First-principles data

Sr4GeSe5 (I4, no. 79) was studied in PBEsol, where its B0 equals 44 GPa.
Within PBEsol+DMFT, V2CO (I41/amd, no. 141) is found to have a maximum PM-phase persistent d-shell moment of 0.463 μB, an instantaneous d-shell moment (maximum over sites) of 1.814 μB and a quasiparticle mass enhancement 1/Z of 1.660.
TaLuN2O (Fmm2, no. 42) was studied in MACE-MPA-0 (machine-learned potential), where its polycrystalline shear modulus in the Voigt-Reuss-Hill approximation equals 52.94 GPa, its Young's modulus (Voigt–Reuss–Hill average) equals 140.5 GPa, its Poisson's ratio (Hill) equals 0.327, its longitudinal acoustic velocity (polycrystalline average) equals 4.525 km/s, its isotropic aggregate VS equals 2.295 km/s and its elastic Debye temperature θD equals 323.9 K.
Sn6SiO8 (F-43m) (+1.12% shear strain between [110] and [001]) was studied in r2SCAN+D3(BJ)-ATM, where its ⟨ε∞⟩ equals 4.931.
Ga3PAs2 (P3m1, no. 156) (uniaxial strain ∥ [0001]: +0.5%) was studied in GFN1-xTB (tight binding), where its strain energy equals 0.190 meV/atom and its uniaxial stress (tension positive) equals 0.520 GPa.
chromium diarsenide (CrAs2) (P-6m2, no. 187) was studied in PET-OMat-S+D3(BJ) (machine-learned potential), where its polycrystalline shear modulus in the Voigt-Reuss-Hill approximation equals 41.42 GPa, its Young's modulus (Voigt–Reuss–Hill average) equals 107.3 GPa, its c11 equals 94.18 GPa, its c12 equals 52.48 GPa, its c13 equals 74.79 GPa and its c33 equals 318.0 GPa.
LaCsSTe (R3m, no. 160) was studied in r2SCAN, where its atomic volume equals 37.9 Å3/atom.
AlNbTiC (P63mc, no. 186) was studied in PET-OMAD-S (machine-learned potential), where its polycrystalline shear modulus in the Voigt-Reuss-Hill approximation equals 107.9 GPa, its Young's modulus (Voigt–Reuss–Hill average) equals 260.2 GPa, its energy relative to the P-6m2 phase equals -3.30 meV/atom, its Poisson's ratio (Hill) equals 0.206, its longitudinal acoustic velocity (polycrystalline average) equals 7.370 km/s and its isotropic aggregate VS equals 4.486 km/s.
Within PBEsol, Rb2GeSeTe (P21/m) is found to have a volumetric mass density of 3.901 g/cm^3, a nearest-neighbor distance averaged over all atoms of 2.877 Å, a unit-cell parameter a of 9.157 Å, a unit cell dimension b of 4.328 Å, a c of 9.856 Å and a conventional-cell β of 101.2 deg.
Within r2SCAN, HgMgGe2As4 (I-4, no. 82) is found to have a heat of formation of -0.19 eV per atom.
Cs2SiGeH6 (Pm) was studied in PBEsol, where its electron effective mass equals 0.81 m_e.
Within rSCAN, InRhRuHf (F-43m, no. 216) (remark: doubtful: it includes the strain energy of another functional's geometry) is found to have a heat of formation of -0.75 eV per atom.